DFT results

Crystal, Space group, System, Theory, Remark, Result
Ag₂SSe₃SiSr, #1, -, DFT-r2SCAN, -, min. optical phonon freq. at Γ (imag. as negative) 41.48 cm-1
Al₂As₂InN, #44, "biaxial ε_∥ = -0.75%, (100) plane", DFT-PBEsol, without LO-TO splitting, highest-frequency Γ mode without LO–TO splitting 721 cm-1
Ca₂Se₃Sr, #164, -, DD-RSH-CAM, -, theoretical bandgap energy 3.51 eV
AuIn₃Sb₄, #121, -, DFT-HSE06, -, theoretical bandgap energy 0.00 eV
K₂Mg₃P₄Pb, #21, -, DFT-PBEsol, -, elastic-constant Debye temperature T_D 197.6 K
MgHfZn, P4/nmm, -, HISS, -, density of states within about 0.2 eV of the Fermi energy 0.422 states/eV per atom; Hill-averaged shear modulus G_H 51.91 GPa; polycrystalline Young's modulus (Hill) 124.7 GPa; elastic tensor component C11 131.7 GPa; elastic tensor component C12 29.05 GPa; elastic tensor component C13 53.56 GPa
ordered Cd₀.₆Hg₀.₄Te, #160, -, WC, -, cell volume per atom 34.6 Å³/atom
H4GeNCl3, R3, -, MACE-MPA-0+D3(BJ) (machine-learned potential), -, cell volume per atom 18.0 Å³/atom
Hf₃Sc₂Zn, #123, -, DFT-PBEsol, -, compression modulus 90 GPa
Cd₂OSe, #115, -, PET-OMat-S (machine-learned potential), -, cell volume per atom 22.6 Å³/atom
Zr3TaC4, Cmmm, -, DFT-r2SCAN, -, cell length a 6.571 Å; lattice constant b 9.279 Å; lattice parameter c 3.279 Å; crystal density 8.350 g/cm3; mean nearest-neighbour distance 2.295 Å
PRhZr, #216, -, DFT-r2SCAN, -, highest zone-center phonon frequency of the computed cell 307.3 cm-1
Al₆Sc₂Y, #191, -, DFT-r2SCAN, -, ΔE_f -0.51 eV per atom
GaAl2N3, Imm2, -, DFT-PBEsol, -, compression modulus 197 GPa
Hf5S3Se5Te2, P3m1, -, rVV10, -, min. optical phonon freq. at Γ (imag. as negative) 12.15 cm-1
AsIn₆NP₄, #146, -, DFT-r2SCAN, doubtful: the gap is so narrow that the bands may be crossed or inverted, theoretical direct band gap 0.077 eV
LuO₄Ta, #63, -, DFT-PBEsol, -, CBM effective mass 0.52 m_0
MgPb₂S₄Sn, #10, -, PET-OMAD-S (machine-learned potential), -, Hill-averaged shear modulus G_H 30.46 GPa; polycrystalline Young's modulus (Hill) 78.05 GPa; Hill-averaged Poisson ratio 0.281; aggregate compressional wave velocity V_P 4.030 km/s; polycrystalline transverse sound velocity 2.223 km/s; elastic-constant Debye temperature T_D 259.0 K
Li2TeS, Cm, -, r2SCAN+D3(BJ)-ATM, doubtful: it includes the strain energy of another functional's geometry, ΔE_mix vs. P-1 LiS and P-1 LiTe 40.66 meV atom⁻¹
KMgCuSe2, P2/c, -, DFT-HSE06, doubtful: it includes the strain energy of another functional's geometry, ΔE_f -1.07 eV per atom
Ca₂CuNSn, #123, -, MACE-MPA-0 (machine-learned potential), -, Hill-averaged shear modulus G_H 28.48 GPa; polycrystalline Young's modulus (Hill) 71.76 GPa; elastic tensor component C11 84.19 GPa; elastic tensor component C12 13.78 GPa; elastic tensor component C13 28.97 GPa; elastic tensor component C33 167.1 GPa
GaInMg₅, #123, -, DFT-r2SCAN, -, ΔE_f -0.08 eV per atom
F₆HfMg, #225, -, DFT-PBEsol, -, compression modulus 79 GPa
Co₃GaMg₂, #166, "biaxial ε_∥ = +1%, (0001) plane", DFT-PBEsol, -, cell volume per atom 13.7 Å³/atom